Computed values

Calculations on (cyclopentadienyl)tris(dimethylamido)hafnium adsorbed on a full inhibitor layer of butylamine (bound by BuNH2 → C4H11N*; 1.7 per nm²), less one molecule per cell, on amorphous Si3N4 with 4.3 NH2 and 4.3 NH per nm² (1.16 nm² cell, gas at 10 Pa) with transition-state theory on r²SCAN+rVV10 (remark: not checked against measurements; one patch of a glass that a learned potential made; the slab has a lower form; with estimated vibrations) yield a log10 of the equilibrium fractional coverage of the molecular (non-dissociated) precursor state at 250 °C, ignoring its reactions of -4.9.

With r²SCAN+rVV10, we obtain for antipolar orthorhombic (Pbca) Hf0.5Zr0.5O2 with Er on 12.5% of the cation sites and compensating vacancies on 3.12% of the O sites (stress-free, one quasi-random Hf14Zr14Er4O62 cell) (remark: not checked against measurements) a smallest of the three pseudocubic lattice parameters of 5.058 Å, an intermediate pseudo-cubic cell parameter of 5.122 Å and a long-axis lattice parameter of the pseudocubic cell of 5.255 Å.

Calculations on the gas-phase dissociation Mo(CO)4(NMe3) → Mo(CO)3(NMe3) + CO with B2GP-PLYP-D3(BJ)//ωB97X-D3(BJ) (remark: not checked against measurements) yield a ΔE_diss(0 K) of 1.59 eV.

With DFT (r2SCAN), we obtain for Ge (Fd-3m) with Al on 1.56% of the Ge sites (6.8×10²⁰ cm⁻³) (periodic array of neutral dopants, at the undoped r2SCAN lattice, site symmetry -43m) (remark: not checked against measurements) an average distance from Al to its nearest neighbors of 2.449 Å, a displacement of the Al atom from its ideal lattice site of 0.00 Å and a mean undoped-host bond length at the substitution site of 2.458 Å.

Calculations on wurtzite Ga0.75Sc0.25N with Lu on 12.5% of the cation sites (stress-free, one quasi-random Ga30Sc12Lu6N48 cell, single domain) with DFT (PBEsol) (remark: not checked against measurements) yield a piezoelectric constant e33 of 2.22 C/m², a piezoelectric constant e31 of -0.61 C/m², a piezoelectric constant e15 of -0.23 C/m² and a thin-film piezoelectric stress constant e31,f (clamped) of -2.04 C/m².

With transition-state theory on r²SCAN+rVV10, we obtain for the reaction Si-N + H2 → Si-H + H-N of one molecule with one Si-N bond in a-SiOCN (11 at.% H, Si40O40N18C10H14 supercell) (at one 1.77 Å bond picked as typical, with the attacked Si bonded to 1 O, 2 N and 1 C, and the leaving N to 3 Si at angles of 107° and 122° to the bond) (remark: not checked against measurements; the glass is a bond-switching model; the attacked bond doesn't fully break; no tunnelling or back reaction) a log₁₀(k0/s⁻¹) at 25 °C, with the zero-point term absorbed into the prefactor k0 of 13.2, a log10(k/s⁻¹) at 400 °C, with the molecule already next to the bond of 4.2, a common logarithm of the rate per bond in s⁻¹ at sorption equilibrium with 1 bar of gas at 400 °C of -12.9, a log₁₀(k0/s⁻¹) at 400 °C, with the zero-point term absorbed into the prefactor k0 of 12.8, a log10(k/s⁻¹) at 900 °C, with the molecule already next to the bond of 7.6 and a common logarithm of the rate per bond in s⁻¹ at sorption equilibrium with 1 bar of gas at 900 °C of -4.7.

Calculations on a zero-bias MIM junction of FE Hf0.5Zr0.5O2(001) (Pca2_1) with W(110) on both sides (8 cation planes thick, ordered alloy, bcc W strained to fit the film, abrupt single-domain model, polarization counted from cubic fluorite, with 1/2 O added for each outermost cation at its top interface, polarized away from the top interface) with r²SCAN+rVV10 (remark: not checked against measurements) yield a mid-film out-of-plane polarization as a fraction of the bulk value of 106 %.

Calculations on an extra C atom in amorphous W2N (mean over cells, no tunneling) with RPBE + harmonic transition-state theory on rescaled r²SCAN geometries and vibrations (remark: not checked against measurements; the glass itself settled at a site, which makes this unsure; for H in metallic glasses such barriers are mostly above the measured ones; a learned potential made the glass; may be off by several orders of magnitude) yield a common logarithm of the diffusion coefficient D (m² s⁻¹) at 25 °C of -51.3, a common logarithm of the diffusion coefficient D (m² s⁻¹) at 100 °C of -42.3 and a common logarithm of the diffusion coefficient D (m² s⁻¹) at 400 °C of -26.4.